PtSe₂ monolayer on a polar CuBiP₂Se₆ monolayer, √3×√3 on 1×1 cells, relative rotation 30°, lattice mismatch taken up by the polar layer, on switching its dipole from away from PtSe₂ to toward it by rev-vdW-DF2 (remark: not checked against measurements) -> shift of the electrostatic potential in the vacuum above relative to that in the vacuum below 0.522 V, mean electrostatic potential shift Δφ at the atoms of PtSe₂ minus that at the atoms of the polar layer 0.216 V